Relaxed structures from a DFT study of Cu on Ga's site next to Sn on Ga's site in GaAs (F-43m)

They can include metastable forms and reference structures, such as a clean host or a free molecule. Learned potentials proposed many of the starting structures, and made any amorphous part.

A periodic cell (As220CuGa218Sn, net moment 1 μB), relaxed in r2SCAN:
440
Lattice="-8.5017 17.0035 14.1696 17.0035 -14.1696 8.5017 5.6678 22.6713 -5.6678" pbc="T T T"
As 7.082 21.25 -4.25
Ga 2.847 11.329 -2.829
Ga 5.683 14.152 -2.822
Ga 8.506 16.996 -2.829
Ga 5.668 19.832 -2.829
As 4.279 9.915 -1.415
As 7.102 12.726 -1.411
As 4.259 15.578 -1.416
As 9.921 15.579 -1.416
As 7.086 18.415 -1.416
As 4.25 21.253 -1.417
Sn 5.695 5.701 -0.053
Ga 2.792 2.794 0.021
Ga 2.816 8.535 -0.021
Cu 8.526 8.553 0.006
Ga 5.718 11.297 0.036
Ga 11.324 11.323 -0.045
Ga 2.846 14.16 0.002
Ga 8.509 14.153 0.005
Ga 14.175 14.175 -0.004
Ga 5.672 16.996 0.004
Ga 11.336 16.997 0
Ga 2.835 19.835 0.002
Ga 8.501 19.831 0.003
Ga 5.666 22.668 0.003
Ga 2.831 25.504 0.003
As 4.249 1.408 1.419
As 1.406 4.251 1.419
As 9.871 7.163 1.387
As 1.41 9.931 1.421
As 7.156 9.859 1.41
As 12.743 9.928 1.414
As 18.417 9.919 1.416
As 4.268 12.74 1.416
As 9.923 12.734 1.416
As 15.586 12.755 1.417
As 1.423 15.581 1.415
As 7.089 15.579 1.417
As 12.753 15.584 1.417
As 4.253 18.418 1.415
As 9.919 18.416 1.417
As 1.418 21.254 1.417
As 7.085 21.252 1.417
As 4.25 24.088 1.418
As 1.415 26.923 1.418
As 7.162 4.194 1.493
As 4.191 7.168 1.498
Ga 5.668 -2.838 2.835
Ga 2.828 -0.009 2.84
Ga 8.503 -0.002 2.833
Ga -0.009 2.828 2.84
Ga 11.34 2.847 2.833
Ga 8.56 5.732 2.847
Ga 14.164 5.676 2.834
Ga -0.003 8.504 2.833
Ga 11.318 8.498 2.818
Ga 16.999 8.502 2.835
Ga 22.657 8.487 2.837
Ga 2.84 11.345 2.838
Ga 8.474 11.324 2.826
Ga 14.162 11.333 2.828
Ga 19.832 11.334 2.834
Ga 0.001 14.17 2.831
Ga 5.671 14.166 2.839
Ga 11.328 14.159 2.826
Ga 17.001 14.169 2.832
Ga 2.836 17.002 2.833
Ga 8.502 16.998 2.835
Ga 14.167 17.001 2.832
Ga 0.002 19.837 2.834
Ga 5.668 19.835 2.834
Ga 11.334 19.832 2.836
Ga 2.834 22.671 2.836
Ga 8.501 22.669 2.835
Ga 0 25.505 2.836
Ga 5.667 25.504 2.836
Ga 2.831 28.339 2.837
Ga 5.65 2.812 2.86
Ga 2.809 5.654 2.86
Ga 5.709 8.583 2.864
As 15.585 4.253 4.25
As 9.921 9.929 4.25
As 12.752 12.754 4.25
As -1.418 15.585 4.246
As 15.586 15.587 4.25
As 1.419 18.419 4.249
As 4.252 21.254 4.249
As 7.086 24.088 4.249
As 7.085 -4.252 4.251
As 4.25 -1.421 4.253
As 9.918 -1.417 4.251
As 15.589 -1.414 4.251
As 1.415 1.415 4.253
As 7.088 1.409 4.261
As 12.753 1.421 4.25
As 18.423 1.416 4.252
As 21.255 4.247 4.253
As -1.421 4.251 4.254
As 4.25 4.253 4.262
As 9.927 4.255 4.262
As 1.406 7.091 4.263
As 7.082 7.093 4.259
As 12.752 7.093 4.252
As 18.419 7.084 4.251
As -1.418 9.921 4.251
As 4.236 9.935 4.278
As 15.585 9.922 4.25
As 21.25 9.916 4.251
As 1.415 12.757 4.252
As 7.089 12.762 4.262
As 18.419 12.754 4.251
As 4.252 15.588 4.251
As 9.921 15.584 4.25
As 7.086 18.419 4.25
As 12.753 18.419 4.252
As 9.918 21.253 4.251
As 1.418 24.089 4.251
As 4.251 26.923 4.25
As 1.416 29.758 4.252
Ga 11.338 -5.664 5.666
Ga 8.501 -2.836 5.667
Ga 14.17 -2.831 5.666
Ga 5.665 -0.008 5.675
Ga 11.334 0.002 5.666
Ga 17.009 -0.001 5.668
Ga 2.829 2.83 5.674
Ga 8.502 2.839 5.672
Ga 14.171 2.836 5.668
Ga 19.842 2.828 5.671
Ga -0.008 5.667 5.676
Ga 5.673 5.677 5.675
Ga 11.345 5.675 5.673
Ga 17.003 5.668 5.669
Ga -2.836 8.503 5.668
Ga 2.829 8.507 5.681
Ga 8.509 8.513 5.666
Ga 14.17 8.506 5.668
Ga 19.834 8.499 5.671
Ga 0 11.337 5.668
Ga 11.334 11.337 5.667
Ga 17.001 11.336 5.668
Ga 5.669 11.352 5.678
Ga 2.835 14.173 5.669
Ga 8.502 14.176 5.674
Ga 14.167 14.168 5.666
Ga 0.001 17 5.662
Ga 5.668 17.005 5.669
Ga 11.334 17.001 5.667
Ga 2.835 19.838 5.667
Ga 8.5 19.836 5.669
Ga 0 22.671 5.667
Ga 5.669 22.671 5.667
Ga 2.835 25.507 5.669
Ga 8.505 25.505 5.665
Ga 0.003 28.338 5.67
Ga 5.669 28.341 5.667
Ga 2.834 31.175 5.669
Ga 0.001 34.006 5.669
As 15.581 -9.919 7.083
As 12.752 -7.084 7.083
As 18.414 -7.083 7.083
As 9.919 -4.251 7.084
As 15.586 -4.249 7.083
As 7.085 -1.421 7.088
As 12.751 -1.415 7.083
As 18.428 -1.421 7.085
As 4.251 1.415 7.086
As 9.918 1.418 7.085
As 15.589 1.416 7.084
As 18.423 4.248 7.084
As 1.415 4.252 7.087
As 7.084 4.253 7.087
As 12.757 4.251 7.089
As -1.422 7.088 7.089
As 4.249 7.087 7.089
As 9.921 7.089 7.086
As 15.588 7.085 7.085
As 1.41 9.923 7.092
As 7.086 9.924 7.086
As 12.754 9.923 7.086
As 18.419 9.919 7.086
As -1.418 12.754 7.084
As 4.249 12.763 7.094
As 9.921 12.757 7.087
As 15.586 12.754 7.085
As 1.417 15.59 7.085
As 7.086 15.594 7.09
As 12.753 15.587 7.085
As -1.418 18.415 7.075
As 4.252 18.423 7.085
As 9.919 18.421 7.085
As 15.586 18.42 7.084
As 1.42 21.256 7.082
As 7.085 21.255 7.085
As 12.752 21.254 7.084
As -1.415 24.089 7.083
As 4.256 24.09 7.081
As 9.917 24.087 7.084
As 1.421 26.924 7.085
As 7.091 26.924 7.077
As -1.413 29.758 7.085
As 4.254 29.76 7.08
As 1.418 32.591 7.085
As -1.418 35.421 7.087
Ga 16.994 -8.501 8.499
Ga 14.168 -5.667 8.499
Ga 11.334 -2.834 8.5
Ga 16.999 -2.828 8.5
Ga 8.5 -0.001 8.502
Ga 14.167 0.002 8.5
Ga 5.668 2.833 8.502
Ga 11.334 2.835 8.502
Ga 17.008 2.831 8.501
Ga 2.834 5.669 8.504
Ga 8.504 5.672 8.501
Ga 14.173 5.669 8.504
Ga -0.004 8.504 8.506
Ga 5.67 8.507 8.501
Ga 11.338 8.505 8.501
Ga 17.003 8.502 8.504
Ga -2.834 11.337 8.501
Ga 2.833 11.34 8.505
Ga 8.503 11.34 8.502
Ga 14.17 11.337 8.503
Ga 0.001 14.17 8.5
Ga 5.669 14.178 8.507
Ga 11.336 14.171 8.503
Ga 17.002 14.17 8.502
Ga -2.833 16.992 8.488
Ga 2.835 17.007 8.503
Ga 8.501 17.009 8.506
Ga 14.168 17.003 8.502
Ga 0.002 19.83 8.488
Ga 5.666 19.842 8.504
Ga 11.334 19.837 8.502
Ga -2.838 22.666 8.487
Ga 2.835 22.68 8.499
Ga 8.499 22.673 8.504
Ga 0.005 25.504 8.504
Ga 5.674 25.511 8.495
Ga -2.824 28.337 8.504
Ga 2.842 28.344 8.502
Ga 0.007 31.17 8.506
Ga -2.831 34.001 8.508
As 15.584 -7.083 9.919
As 12.752 -4.251 9.917
As 9.918 -1.418 9.918
As 15.583 -1.414 9.917
As 7.083 1.416 9.918
As 12.751 1.417 9.917
As 15.59 4.248 9.918
As 4.252 4.251 9.916
As 9.917 4.251 9.917
As 1.416 7.087 9.917
As 7.085 7.087 9.916
As 12.754 7.085 9.918
As -1.419 9.923 9.92
As 4.251 9.922 9.918
As 9.92 9.922 9.918
As 15.587 9.92 9.92
As -4.252 12.753 9.918
As 1.416 12.756 9.921
As 7.086 12.757 9.92
As 12.754 12.755 9.92
As -1.417 15.587 9.916
As 4.251 15.593 9.923
As 9.919 15.59 9.92
As 15.586 15.588 9.919
As -4.26 18.403 9.901
As 1.418 18.426 9.918
As 7.084 18.427 9.922
As 12.752 18.421 9.919
As -1.418 21.247 9.896
As 4.25 21.261 9.918
As 9.917 21.255 9.919
As -4.254 24.086 9.902
As 1.432 24.099 9.918
As 7.082 24.09 9.918
As -1.402 26.929 9.922
As 4.265 26.927 9.905
As -4.243 29.752 9.922
As 1.423 29.755 9.918
As -1.413 32.582 9.924
As 4.254 32.593 9.916
As 1.417 35.421 9.92
Ga 14.167 -8.502 11.336
Ga 11.334 -5.669 11.334
Ga 8.5 -2.835 11.336
Ga 14.168 -2.835 11.333
Ga 5.666 -0.002 11.336
Ga 11.334 -0.001 11.334
Ga 8.5 2.833 11.334
Ga 14.169 2.833 11.333
Ga 5.668 5.67 11.333
Ga 11.335 5.668 11.333
Ga 2.833 8.504 11.333
Ga 8.502 8.504 11.332
Ga 14.17 8.502 11.335
Ga 0 11.338 11.336
Ga 5.668 11.34 11.334
Ga 11.336 11.338 11.335
Ga -2.833 14.168 11.333
Ga 2.835 14.173 11.336
Ga 8.502 14.174 11.336
Ga 14.171 14.17 11.337
Ga -5.672 16.993 11.333
Ga 0.005 17.002 11.33
Ga 5.668 17.011 11.339
Ga 11.335 17.005 11.338
Ga 17.004 17.003 11.336
Ga -2.817 19.804 11.293
Ga 2.831 19.85 11.337
Ga 8.499 19.843 11.339
Ga 14.168 19.836 11.336
Ga -5.704 22.689 11.294
Ga -0.011 22.676 11.306
Ga 5.657 22.684 11.342
Ga 11.332 22.671 11.337
Ga -2.824 25.492 11.316
Ga 8.495 25.508 11.336
Ga 2.824 25.558 11.343
Ga 5.668 28.346 11.331
Ga 2.841 31.17 11.334
Ga 0.051 28.31 11.362
As 12.751 -1.419 12.75
As 9.916 1.415 12.75
As 7.082 4.25 12.75
As 12.751 4.249 12.748
As 4.25 7.087 12.747
As 9.916 7.084 12.748
As 7.084 9.921 12.748
As -7.106 18.401 12.746
As -4.341 21.166 12.673
As 1.417 21.279 12.747
As 4.238 24.104 12.748
As -1.264 24.223 12.717
As 12.752 -7.083 12.752
As 15.587 7.084 12.751
As 1.418 9.922 12.751
As 12.752 9.92 12.751
As -1.417 12.755 12.752
As 4.252 12.756 12.752
As 9.92 12.756 12.752
As 15.587 12.754 12.754
As -4.253 15.583 12.752
As 1.418 15.59 12.753
As 7.085 15.591 12.754
As 12.754 15.589 12.754
As -1.416 18.417 12.751
As 4.249 18.429 12.753
As 9.918 18.423 12.754
As 15.587 18.422 12.753
As 7.08 21.262 12.753
As 12.75 21.253 12.753
As 9.914 24.088 12.752
As 1.404 26.875 12.801
As 7.08 26.924 12.752
As 4.264 29.767 12.752
Ga 0.035 19.823 14.146
Ga 11.334 -2.835 14.169
Ga 8.5 -0.001 14.169
Ga 14.17 -0.004 14.164
Ga 5.665 2.834 14.169
Ga 11.334 2.832 14.165
Ga 2.835 5.67 14.166
Ga 8.499 5.667 14.165
Ga 14.169 5.664 14.163
Ga 0.002 8.504 14.168
Ga 5.665 8.505 14.163
Ga 11.332 8.502 14.162
Ga -2.832 11.336 14.169
Ga 2.835 11.338 14.168
Ga 8.501 11.338 14.164
Ga 14.17 11.335 14.169
Ga -5.669 14.165 14.172
Ga 0.001 14.171 14.168
Ga 5.671 14.171 14.17
Ga 11.337 14.172 14.17
Ga -2.833 16.997 14.167
Ga 2.842 17.002 14.169
Ga 8.5 17.009 14.171
Ga 14.172 17.003 14.171
Ga 11.335 19.837 14.173
Ga 5.659 19.852 14.17
Ga 2.798 22.726 14.187
Ga 8.497 22.675 14.173
Ga 14.166 22.666 14.172
Ga 5.654 25.512 14.171
Ga 11.329 25.503 14.17
Ga 8.496 28.34 14.168
As 12.752 -4.249 15.586
As 9.916 -1.418 15.585
As 7.082 1.416 15.585
As 12.749 1.41 15.579
As 9.914 4.247 15.581
As 4.247 4.25 15.584
As 1.422 7.089 15.582
As 7.077 7.083 15.578
As 12.748 7.081 15.575
As 4.252 9.922 15.583
As 9.914 9.918 15.579
As 1.418 12.756 15.585
As 7.088 12.754 15.586
As 12.756 12.755 15.587
As -1.417 15.586 15.587
As 4.255 15.586 15.587
As 9.92 15.59 15.588
As 1.428 18.416 15.59
As 7.079 18.428 15.587
As 12.755 18.419 15.589
As 4.238 21.276 15.582
As 9.916 21.253 15.587
As 7.081 24.094 15.585
As 12.743 24.08 15.585
Ga 11.333 -0.003 17.001
Ga 8.498 2.831 17.002
Ga 5.662 5.667 17
Ga 11.332 5.665 16.992
Ga 2.835 8.505 17
Ga 8.489 8.503 16.989
Ga 0.002 11.337 17.002
Ga 5.668 11.339 17
Ga 11.331 11.337 16.994
Ga 2.835 14.171 17.002
Ga 8.505 14.171 17.004
Ga 5.669 17.007 17.004
Ga 11.34 17.002 17.007
Ga 8.5 19.838 17.005
Ga 11.331 22.665 17.007
As 9.914 1.412 18.418
As 7.078 4.247 18.417
As 4.249 7.085 18.418
As 9.899 7.077 18.402
As 1.423 9.925 18.418
As 7.082 9.919 18.417
As 4.253 12.757 18.419
As 9.924 12.753 18.422
Ga 8.49 5.664 19.834
Ga 5.664 8.502 19.834
Ga 8.498 11.34 19.831

A periodic cell (As220CuGa218Sn, charge -1), relaxed in r2SCAN:
440
Lattice="-8.5017 17.0035 14.1696 17.0035 -14.1696 8.5017 5.6678 22.6713 -5.6678" pbc="T T T"
As 7.085 21.26 -4.252
Ga 2.84 11.321 -2.824
Ga 5.663 14.171 -2.839
Ga 8.501 17.009 -2.838
Ga 5.67 19.842 -2.838
As 4.243 9.892 -1.414
As 7.081 12.756 -1.418
As 4.248 15.586 -1.417
As 9.919 15.591 -1.419
As 7.083 18.422 -1.418
As 4.252 21.256 -1.418
Sn 8.459 8.46 -0.057
Ga 2.859 2.858 -0.049
Cu 5.633 5.633 0.023
Ga 5.63 11.346 -0.023
Ga 11.374 11.374 0.018
Ga 2.825 14.171 0
Ga 8.499 14.175 -0.004
Ga 14.185 14.183 0.001
Ga 5.666 17.004 -0.003
Ga 11.338 17.007 -0.001
Ga 2.835 19.839 -0.002
Ga 8.504 19.841 -0.005
Ga 5.674 22.677 -0.008
Ga 2.839 25.508 -0.004
Ga 2.854 8.465 0.058
As 4.252 1.439 1.413
As 1.439 4.252 1.413
As 7.025 4.295 1.363
As 4.296 7.026 1.362
As 1.409 9.923 1.417
As 12.76 9.918 1.418
As 18.422 9.919 1.417
As 4.237 12.757 1.422
As 9.917 12.76 1.418
As 15.591 12.754 1.417
As 1.413 15.589 1.419
As 7.082 15.587 1.417
As 12.755 15.589 1.417
As 4.25 18.42 1.416
As 9.918 18.421 1.416
As 1.418 21.254 1.418
As 7.085 21.255 1.413
As 4.253 24.089 1.414
As 1.418 26.921 1.416
As 9.97 6.998 1.496
As 6.998 9.971 1.496
Ga 5.67 -2.826 2.832
Ga 2.846 0.016 2.82
Ga 8.504 0.002 2.84
Ga 0.017 2.846 2.82
Ga 11.33 2.819 2.841
Ga 5.713 2.858 2.806
Ga 8.441 5.569 2.843
Ga 2.859 5.712 2.805
Ga 14.169 5.663 2.833
Ga 5.57 8.441 2.843
Ga 0.003 8.503 2.84
Ga 17.006 8.502 2.833
Ga 2.82 11.33 2.841
Ga 14.176 11.338 2.838
Ga 19.846 11.337 2.832
Ga -0.005 14.17 2.837
Ga 5.663 14.169 2.833
Ga 11.339 14.175 2.838
Ga 17.011 14.169 2.836
Ga 2.832 17.004 2.835
Ga 8.501 17.004 2.833
Ga 14.173 17.003 2.837
Ga 0.001 19.839 2.838
Ga 5.669 19.839 2.83
Ga 11.337 19.834 2.836
Ga 2.837 22.673 2.832
Ga 8.506 22.674 2.826
Ga 0.001 25.506 2.834
Ga 5.673 25.508 2.826
Ga 2.831 28.342 2.834
Ga 11.352 8.51 2.855
Ga 8.51 11.353 2.855
As 7.085 -4.248 4.25
As 4.25 -1.412 4.247
As 1.421 1.421 4.245
As -1.412 4.25 4.248
As 4.253 4.252 4.226
As 7.078 7.078 4.238
As 7.083 18.42 4.25
As 4.251 21.253 4.249
As 9.917 21.253 4.248
As 1.417 24.087 4.25
As 7.087 24.088 4.244
As 4.252 26.923 4.245
As 1.414 29.759 4.25
As 9.921 -1.421 4.253
As 15.591 -1.421 4.253
As 7.082 1.41 4.255
As 12.757 1.411 4.255
As 18.419 1.416 4.252
As 9.929 4.237 4.271
As 15.586 4.249 4.252
As 21.253 4.253 4.25
As 1.412 7.082 4.254
As 12.76 7.08 4.262
As 18.42 7.085 4.251
As -1.421 9.921 4.253
As 4.237 9.93 4.271
As 9.914 9.915 4.259
As 15.59 9.919 4.253
As 21.259 9.92 4.25
As 1.412 12.758 4.255
As 7.078 12.76 4.262
As 12.753 12.752 4.252
As 18.426 12.752 4.251
As -1.42 15.588 4.253
As 4.248 15.587 4.253
As 9.917 15.588 4.253
As 15.589 15.584 4.251
As 1.417 18.42 4.253
As 12.753 18.417 4.253
Ga 2.846 2.845 5.649
Ga 11.346 -5.667 5.671
Ga 8.505 -2.836 5.67
Ga 14.177 -2.84 5.673
Ga 5.674 -0.003 5.667
Ga 11.337 -0.006 5.672
Ga 17.006 -0.005 5.671
Ga 8.502 2.817 5.672
Ga 14.17 2.83 5.672
Ga 19.837 2.834 5.667
Ga -0.001 5.674 5.667
Ga 5.66 5.659 5.652
Ga 11.336 5.659 5.678
Ga 17.004 5.668 5.668
Ga -2.835 8.504 5.669
Ga 2.818 8.502 5.672
Ga 8.484 8.484 5.662
Ga 14.175 8.501 5.674
Ga 19.842 8.505 5.664
Ga -0.006 11.338 5.671
Ga 5.658 11.337 5.678
Ga 11.335 11.335 5.671
Ga 17.009 11.337 5.668
Ga 2.829 14.172 5.673
Ga 8.5 14.174 5.674
Ga 14.172 14.169 5.67
Ga -0.004 17.005 5.671
Ga 5.665 17.005 5.669
Ga 11.337 17.002 5.67
Ga 2.832 19.839 5.67
Ga 8.501 19.837 5.666
Ga -0.001 22.672 5.671
Ga 5.672 22.671 5.661
Ga 2.837 25.506 5.662
Ga 8.505 25.505 5.658
Ga -0.002 28.343 5.665
Ga 5.668 28.341 5.661
Ga 2.831 31.178 5.666
Ga -0.003 34.015 5.663
As 15.595 -9.919 7.085
As 12.759 -7.087 7.085
As 18.442 -7.091 7.089
As 9.922 -4.254 7.086
As 15.593 -4.256 7.086
As 7.085 -1.423 7.088
As 12.756 -1.421 7.087
As 18.42 -1.422 7.086
As 4.251 1.418 7.076
As 9.922 1.409 7.092
As 15.588 1.415 7.087
As 7.083 4.249 7.078
As 12.758 4.248 7.093
As 1.419 4.25 7.077
As 18.42 4.251 7.085
As -1.422 7.086 7.087
As 4.249 7.084 7.078
As 9.916 7.084 7.084
As 15.589 7.084 7.09
As 1.409 9.923 7.092
As 7.083 9.917 7.084
As 12.752 9.918 7.087
As 18.423 9.918 7.085
As -1.42 12.757 7.087
As 4.247 12.76 7.092
As 9.917 12.752 7.086
As 15.588 12.751 7.086
As 1.414 15.59 7.089
As 7.082 15.59 7.089
As 12.752 15.584 7.086
As -1.421 18.418 7.085
As 4.248 18.421 7.087
As 9.917 18.42 7.084
As 15.586 18.417 7.085
As 1.413 21.252 7.086
As 7.083 21.253 7.083
As 12.751 21.253 7.083
As -1.42 24.085 7.088
As 4.255 24.088 7.076
As 9.917 24.087 7.08
As 1.419 26.925 7.076
As 7.09 26.924 7.074
As -1.419 29.763 7.078
As 4.253 29.761 7.079
As 1.417 32.601 7.079
As -1.419 35.428 7.084
Ga 17.026 -8.505 8.503
Ga 14.179 -5.672 8.506
Ga 11.339 -2.837 8.504
Ga 17.001 -2.835 8.509
Ga 8.502 -0.007 8.505
Ga 14.167 0.001 8.505
Ga 5.669 2.832 8.493
Ga 11.334 2.831 8.505
Ga 17.002 2.835 8.504
Ga 2.833 5.668 8.493
Ga 8.496 5.663 8.497
Ga 14.171 5.667 8.508
Ga -0.007 8.505 8.503
Ga 5.661 8.498 8.497
Ga 11.332 8.499 8.502
Ga 17.007 8.503 8.504
Ga -2.838 11.34 8.503
Ga 2.828 11.339 8.505
Ga 8.498 11.332 8.502
Ga 14.17 11.335 8.503
Ga -0.006 14.176 8.508
Ga 5.663 14.174 8.508
Ga 11.335 14.167 8.504
Ga 17.006 14.17 8.502
Ga -2.844 17.002 8.501
Ga 2.827 17.009 8.509
Ga 8.5 17.005 8.504
Ga 14.17 17.001 8.503
Ga -0.013 19.84 8.509
Ga 5.665 19.837 8.503
Ga 11.335 19.836 8.5
Ga -2.837 22.668 8.517
Ga 2.838 22.671 8.493
Ga 8.502 22.669 8.498
Ga 0.003 25.508 8.494
Ga 5.678 25.503 8.487
Ga -2.836 28.344 8.495
Ga 2.835 28.342 8.491
Ga -0.003 31.186 8.489
Ga -2.836 34.011 8.499
As 15.595 -7.087 9.919
As 12.755 -4.255 9.919
As 9.92 -1.422 9.921
As 15.582 -1.414 9.92
As 7.083 1.415 9.915
As 12.751 1.418 9.922
As 4.251 4.251 9.91
As 9.916 4.251 9.917
As 15.588 4.252 9.924
As 1.416 7.086 9.913
As 7.083 7.085 9.914
As 12.751 7.085 9.92
As -1.42 9.924 9.92
As 4.249 9.92 9.916
As 9.918 9.919 9.919
As 15.586 9.918 9.92
As -4.253 12.76 9.917
As 1.414 12.758 9.922
As 7.083 12.753 9.918
As 12.752 12.751 9.92
As -1.419 15.594 9.921
As 4.247 15.591 9.923
As 9.917 15.585 9.918
As 15.586 15.586 9.919
As -4.253 18.414 9.913
As 1.41 18.423 9.922
As 7.082 18.42 9.92
As 12.75 18.419 9.917
As -1.429 21.241 9.927
As 4.245 21.251 9.919
As 9.916 21.253 9.917
As -4.265 24.076 9.926
As 1.42 24.085 9.904
As 7.084 24.087 9.914
As -1.42 26.926 9.904
As 4.267 26.93 9.9
As -4.254 29.752 9.92
As 1.423 29.775 9.901
As -1.419 32.594 9.917
As 4.254 32.597 9.915
As 1.416 35.43 9.917
Ga 14.178 -8.5 11.335
Ga 11.339 -5.67 11.337
Ga 8.503 -2.837 11.338
Ga 14.168 -2.835 11.337
Ga 5.667 -0.002 11.332
Ga 11.334 -0.002 11.337
Ga 8.499 2.832 11.332
Ga 14.167 2.835 11.34
Ga 5.666 5.666 11.33
Ga 11.332 5.666 11.336
Ga 2.83 8.503 11.331
Ga 8.499 8.499 11.335
Ga 14.168 8.501 11.339
Ga -0.004 11.341 11.338
Ga 5.665 11.335 11.335
Ga 11.336 11.333 11.339
Ga -2.839 14.18 11.338
Ga 2.828 14.175 11.342
Ga 8.5 14.167 11.337
Ga 14.17 14.169 11.337
Ga -5.675 17.008 11.332
Ga 5.664 17.006 11.341
Ga 11.334 17.002 11.335
Ga 17.001 17.006 11.335
Ga 2.819 19.843 11.345
Ga 8.5 19.836 11.336
Ga 14.166 19.839 11.333
Ga -0.014 22.684 11.328
Ga 5.668 22.666 11.33
Ga 11.333 22.67 11.333
Ga -2.821 25.492 11.327
Ga 2.865 25.487 11.295
Ga 8.501 25.503 11.331
Ga 5.677 28.342 11.331
Ga -0.019 28.371 11.295
Ga 2.836 31.184 11.332
Ga -0.016 17.02 11.351
Ga -2.892 19.86 11.368
Ga -5.645 22.613 11.368
As 9.915 1.416 12.749
As 7.081 4.25 12.748
As 4.249 7.086 12.746
As 7.083 9.919 12.75
As 15.584 18.425 12.75
As -1.576 23.931 12.722
As 1.502 27.008 12.675
As 4.27 29.776 12.746
As 12.755 -7.086 12.753
As 12.75 -1.419 12.752
As 12.75 4.252 12.753
As 9.916 7.084 12.752
As 15.585 7.085 12.756
As 1.417 9.922 12.751
As 12.751 9.917 12.756
As -1.418 12.761 12.752
As 4.25 12.754 12.752
As 9.918 12.752 12.753
As 15.585 12.752 12.753
As -4.252 15.596 12.753
As 1.413 15.593 12.754
As 7.083 15.585 12.753
As 12.751 15.586 12.752
As -7.092 18.414 12.753
As -1.423 18.443 12.757
As 4.245 18.421 12.754
As 9.916 18.418 12.752
As 1.389 21.246 12.756
As -4.208 21.298 12.802
As 7.082 21.251 12.753
As 12.748 21.253 12.751
As 4.253 24.085 12.751
As 9.915 24.086 12.75
As 7.087 26.923 12.75
Ga 2.844 22.633 14.147
Ga 11.333 -2.834 14.17
Ga 8.499 0 14.167
Ga 14.165 -0.001 14.169
Ga 5.666 2.832 14.165
Ga 11.331 2.833 14.168
Ga 2.835 5.668 14.164
Ga 8.498 5.665 14.167
Ga 14.165 5.668 14.175
Ga 0.001 8.505 14.167
Ga 5.665 8.5 14.165
Ga 11.335 8.497 14.175
Ga -2.835 11.344 14.168
Ga 2.834 11.337 14.171
Ga 8.503 11.33 14.17
Ga 14.17 11.334 14.174
Ga -5.668 14.179 14.166
Ga -0.003 14.179 14.173
Ga 5.671 14.164 14.173
Ga 11.337 14.165 14.172
Ga -2.836 17.025 14.171
Ga 2.834 16.999 14.178
Ga 8.503 16.997 14.172
Ga 14.167 17.008 14.165
Ga 5.668 19.828 14.171
Ga 11.332 19.836 14.169
Ga -0.036 19.857 14.228
Ga 8.499 22.668 14.167
Ga 14.165 22.672 14.167
Ga 5.673 25.502 14.166
Ga 11.334 25.503 14.167
Ga 8.506 28.339 14.169
As 12.75 -4.248 15.587
As 9.915 -1.417 15.583
As 7.081 1.416 15.583
As 12.749 1.414 15.581
As 9.914 4.249 15.582
As 4.248 4.25 15.582
As 1.421 7.089 15.582
As 7.078 7.084 15.58
As 12.75 7.083 15.592
As 4.254 9.921 15.585
As 9.915 9.915 15.586
As 7.089 12.749 15.588
As 12.75 12.749 15.589
As 1.418 12.757 15.585
As -1.419 15.595 15.586
As 4.256 15.58 15.588
As 9.919 15.582 15.588
As 1.421 18.412 15.586
As 7.086 18.414 15.588
As 12.75 18.421 15.586
As 4.255 21.241 15.591
As 9.914 21.251 15.586
As 7.084 24.087 15.587
As 12.745 24.084 15.585
Ga 11.331 0.002 17
Ga 8.498 2.833 17.001
Ga 5.667 5.665 17
Ga 11.329 5.662 17.009
Ga 2.84 8.503 17.003
Ga 8.499 8.492 17.002
Ga 0.003 11.341 17.003
Ga 5.675 11.331 17.008
Ga 11.338 11.322 17.011
Ga 2.837 14.167 17.007
Ga 8.507 14.161 17.01
Ga 5.67 16.996 17.008
Ga 11.335 17.001 17.005
Ga 8.499 19.833 17.004
Ga 11.331 22.669 17.001
As 9.913 1.415 18.417
As 7.08 4.249 18.417
As 4.253 7.085 18.419
As 9.911 7.084 18.414
As 1.426 9.927 18.418
As 7.091 9.917 18.423
As 9.921 12.745 18.424
As 4.257 12.752 18.421
Ga 8.506 5.662 19.833
Ga 5.677 8.497 19.84
Ga 8.518 11.319 19.853
Ga 8.499 2.832 22.664
